indium gallium nitride InGa5N6 [No. 6], neutral N vacancy (site 5 of 6), 24-atom cell
functional: PBE
average outward movement of the atoms coordinating the defect site: -0.072 Å
maximum change in position of a host atom: 0.217 Å

Ag-Al compound AgAl [No. 166], (11-20) surface plane, 8.9 Å film
functional: PBEsol
WF: 4.12 eV